DFT results

Compound & Case & Method & Remark & Result \\
\hline
surface reaction CHC_ads → CH_ads + C_ads at the Si-terminated (111) surface of CoSi2 & - & harmonic transition-state theory on RPBE//rev-vdW-DF2 & - & base-10 logarithm of the forward reaction rate constant in s⁻¹ at 200 °C -6.7; base-10 logarithm of the forward reaction rate constant in s⁻¹ at 300 °C -3.3; base-10 logarithm of the forward reaction rate constant in s⁻¹ at 400 °C -0.8 \\
reaction Al(CH3CH(CH2)CH3)3Cl* + CoCl* → Al(CH3CH(CH2)CH3)2Cl* + Co(CH3CH(CH2)CH3)Cl* on Al/Co-terminated CoAl(110) & - & harmonic transition-state theory on RPBE//rev-vdW-DF2 & the program warned about an electronic state; may include the slab's own magnetism; further bonds break past the saddle & lg(kf/s⁻¹) at 200 °C, site-normalised, unit coverages 4.3; lg(kf/s⁻¹) at 300 °C, site-normalised, unit coverages 5.7; lg(kf/s⁻¹) at 400 °C, site-normalised, unit coverages 6.8; 300 °C reverse rate constant per site at unit coverages, log10(k/s⁻¹) 4.4 \\
CH3CH2CH2C* dissociation to CH3CH2CHC* + H* on the (110) face of the γ phase of TiAl, Al-terminated & - & harmonic transition-state theory on RPBE//rev-vdW-DF2 & - & base-10 logarithm of the forward reaction rate constant in s⁻¹ at 200 °C 2.4; base-10 logarithm of the forward reaction rate constant in s⁻¹ at 300 °C 4.2; base-10 logarithm of the forward reaction rate constant in s⁻¹ at 400 °C 5.5; 300 °C reverse rate constant per site at unit coverages, log10(k/s⁻¹) 4.1 \\
the reaction CNC* → CN* + C* on Ni(111) & - & harmonic transition-state theory on rev-vdW-DF2 & this method missed its lab check on barriers & base-10 logarithm of the forward reaction rate constant in s⁻¹ at 200 °C 6.9; base-10 logarithm of the forward reaction rate constant in s⁻¹ at 300 °C 8.1; base-10 logarithm of the forward reaction rate constant in s⁻¹ at 400 °C 8.9; 300 °C reverse rate constant per site at unit coverages, log10(k/s⁻¹) 4.2 \\
the reaction CoO(CH2CHCH2)* → Co(CH2CHCH2)* + O* on Co(0001) & - & harmonic transition-state theory on RPBE//rev-vdW-DF2 & - & base-10 logarithm of the forward reaction rate constant in s⁻¹ at 200 °C 8.1; base-10 logarithm of the forward reaction rate constant in s⁻¹ at 300 °C 8.9; base-10 logarithm of the forward reaction rate constant in s⁻¹ at 400 °C 9.5; 300 °C reverse rate constant per site at unit coverages, log10(k/s⁻¹) 10.4 \\
RuF5(a) → RuF4(a) + F(a) on the Ru(0001) facet & - & harmonic transition-state theory on optB88-vdW//rev-vdW-DF2 & the same calculation in rev-vdW-DF2 missed its lab check on barriers & base-10 logarithm of the forward reaction rate constant in s⁻¹ at 200 °C 10.3; base-10 logarithm of the forward reaction rate constant in s⁻¹ at 300 °C 10.9; base-10 logarithm of the forward reaction rate constant in s⁻¹ at 400 °C 11.2; 300 °C reverse rate constant per site at unit coverages, log10(k/s⁻¹) 6.2; log₁₀ of the surface reaction probability per collision from the gas phase at 300 °C 0.0 \\
the reaction Mo((CH3)3CN)2(N(CH3)2)2* → Mo((CH3)3CN)2(CH3NCH2)(N(CH3)2)* + H* on Mo(110) precovered with 3.4 N(CH3)2 per nm² & 1.75 nm² cell & harmonic transition-state theory on optB88-vdW//rev-vdW-DF2 & the same calculation in rev-vdW-DF2 missed its lab check on clean surfaces' barriers; the layer rearranges into a higher form than its reference, and a lower one may exist; may be too fast, as any rise to the separated fragments isn't counted & base-10 logarithm of the forward reaction rate constant in s⁻¹ at 200 °C -7.3; base-10 logarithm of the forward reaction rate constant in s⁻¹ at 300 °C -5.1; base-10 logarithm of the forward reaction rate constant in s⁻¹ at 400 °C -3.6; log10 γ (reaction probability per gas-phase collision with the surface, no blocking by the layer, 300 °C) -16.8 \\
Ta(CH3O)3(NH3)* dissociation to Ta(CH3O)3(NH2)* + H* over ε-TaN(10-11) with N termination & - & harmonic transition-state theory on r2SCAN+rVV10//rev-vdW-DF2 & the same calculation in rev-vdW-DF2 missed its lab check on barriers & base-10 logarithm of the forward reaction rate constant in s⁻¹ at 200 °C 10.7; base-10 logarithm of the forward reaction rate constant in s⁻¹ at 300 °C 11.3; base-10 logarithm of the forward reaction rate constant in s⁻¹ at 400 °C 11.8; 300 °C reverse rate constant per site at unit coverages, log10(k/s⁻¹) -6.1 \\
CH2CH(ads) → CH2C(ads) + H(ads) on Si-terminated TaSi2(10-12) & - & harmonic transition-state theory on RPBE//rev-vdW-DF2 & - & base-10 logarithm of the forward reaction rate constant in s⁻¹ at 200 °C 4.3; base-10 logarithm of the forward reaction rate constant in s⁻¹ at 300 °C 5.8; base-10 logarithm of the forward reaction rate constant in s⁻¹ at 400 °C 6.9; 300 °C reverse rate constant per site at unit coverages, log10(k/s⁻¹) 6.0 \\
CH3CH2C(a) → CH3CHC(a) + H(a) on the Rh(111) facet & - & harmonic transition-state theory on r2SCAN+rVV10//rev-vdW-DF2 & the same calculation in rev-vdW-DF2 missed its lab check on barriers; the slab's lower magnetic state isn't used & base-10 logarithm of the forward reaction rate constant in s⁻¹ at 200 °C 6.5; base-10 logarithm of the forward reaction rate constant in s⁻¹ at 300 °C 7.6; base-10 logarithm of the forward reaction rate constant in s⁻¹ at 400 °C 8.4; 300 °C reverse rate constant per site at unit coverages, log10(k/s⁻¹) 6.9 \\
elementary step MoF6* + SiI3* → MoF5* + SiFI3* on Si-terminated Mo3Si(110) & - & harmonic transition-state theory on r2SCAN+rVV10//rev-vdW-DF2 & the same calculation in rev-vdW-DF2 missed its lab check on barriers; further bonds break past the saddle & lg(kf/s⁻¹) at 200 °C, site-normalised, unit coverages -4.6; lg(kf/s⁻¹) at 300 °C, site-normalised, unit coverages -1.7; lg(kf/s⁻¹) at 400 °C, site-normalised, unit coverages 0.3; 300 °C reverse rate constant per site at unit coverages, log10(k/s⁻¹) -9.7 \\
CH3C(CH2)OH(a) → CH3C(CH)OH(a) + H(a) on the Ir(111) facet & - & harmonic transition-state theory on r2SCAN+rVV10//rev-vdW-DF2 & the same calculation in rev-vdW-DF2 missed its lab check on barriers & base-10 logarithm of the forward reaction rate constant in s⁻¹ at 200 °C 9.2; base-10 logarithm of the forward reaction rate constant in s⁻¹ at 300 °C 10.0; base-10 logarithm of the forward reaction rate constant in s⁻¹ at 400 °C 10.5; 300 °C reverse rate constant per site at unit coverages, log10(k/s⁻¹) 6.9; log₁₀ of the surface reaction probability per collision from the gas phase at 300 °C 0.0 \\